First-principles data

r2SCAN-D4//ωB97X-D3(BJ) predicts that the gas-phase dissociative electron attachment e⁻ + Co(acac)(C2H4) → Co(C2H4)⁻ + acac (acac: acetylacetonato) (remark: not checked against measurements; a ground state's spin is unsure) has a thermodynamic threshold energy at 0 K of 4.26 eV.
ωB97M-V//ωB97X-D3(BJ) predicts that the gas-phase dissociative ionization e⁻ + TaCl4(SMe) → TaCl4 + SMe⁺ (rearranged) + 2 e⁻ (remark: not checked against measurements) has a thermodynamic threshold energy at 0 K of 10.46 eV.
r2SCAN-D4//ωB97X-D3(BJ) gives the gas-phase dissociative ionization e⁻ + SbH(NEtMe)2 → SbH(NEtMe)⁺ + NEtMe + 2 e⁻ (remark: not checked against measurements) a thermodynamic threshold energy at 0 K of 8.50 eV.
PBE0-D3(BJ)//ωB97X-D3(BJ) gives the gas-phase ion-pair formation e⁻ + BMe2(tBu) → BMe2⁺ + tBu⁻ + e⁻ (remark: not checked against measurements) a thermodynamic threshold energy at 0 K of 10.05 eV.